## FeWN₂ in No. 187
DFT-PBEsol results
lattice constant a: 2.841 Å
lattice constant c: 10.64 Å
density: 11.95 g/cm³
mean distance to the nearest neighbour: 2.110 Å
shortest distance from N to its first shell of neighbours: 2.108 Å
longest distance from N to its first shell of neighbours: 2.117 Å

## AlN in F-43m
DFT-PBEsol results
lattice constant a: 4.378 Å
density: 3.245 g/cm³
mean distance to the nearest neighbour: 1.896 Å
shortest distance from N to its first shell of neighbours: 1.896 Å
longest distance from N to its first shell of neighbours: 1.896 Å
experimental value: a = 4.38 Å (zincblende, metastable polytype); AlN (phase not stated): density 3.26 g/cm³ (298 K, hexagonal)

## AlB₇N₆P₂ in No. 8, at p = 3 GPa
PBE+D3(BJ) results
lattice constant a: 24.85 Å
lattice constant b: 2.714 Å
lattice constant c: 4.780 Å
density: 2.577 g/cm³
mean distance to the nearest neighbour: 1.529 Å
shortest distance from Al to its first shell of neighbours: 1.703 Å

## Cd3F2Br4 in I4/mmm
DFT-PBE results
lattice constant a: 8.111 Å
lattice constant c: 8.637 Å
density: 4.061 g/cm³
mean distance to the nearest neighbour: 2.454 Å
shortest distance from Cd to its first shell of neighbours: 2.159 Å
longest distance from Cd to its first shell of neighbours: 2.690 Å